TaSi2 in P6_222, no. 180, free-standing wire, 0.58 nm across and running along [10-10],, 15 atoms per repeat, as Ta5Si10 / PBEsol on rescaled r2SCAN geometries (remark: partly reconstructed from the ideal cut) / DOS at EF: 0.359 states/(eV atom)
reaction Ru(cymene)(chd)* → Ru(cyclo[CH2CHCHCHCHCH])(cymene)* + H* on Ru(10-15) precovered with 5.9 CO per nm², 1.69 nm² cell, chd: 1,3-cyclohexadiene, cymene: p-cymene / rev-vdW-DF2 (remark: this method missed its lab check on clean surfaces' barriers; the barrier may be too high, as the path starts above the reactants' lowest state; any barrier to entering the layer is left out) / transition-state energy relative to the gas-phase reactant: -3.89 eV
CH4* → CH3* + H* on Co/Si-terminated CoSi(100) with 6.8 CH3/nm² preadsorbed, 1.17 nm² cell / harmonic transition-state theory on r2SCAN+rVV10//rev-vdW-DF2 (remark: the same calculation in rev-vdW-DF2 missed its lab check on clean surfaces' barriers; the layer rearranges into a higher form than its reference, and a lower one may exist; the slab's lower magnetic state isn't used) / log10 kb (s⁻¹ per site, unit coverages) at 300 °C: 11.4
gaseous Si(iPr)4, name: tetraisopropylsilane / binary-encounter-Bethe (BEB) theory on G0W0 levels//ωB97X-D3(BJ) (remark: this method missed its lab check) / peak electron-impact total ionization cross section (TICS): 40.2 Å²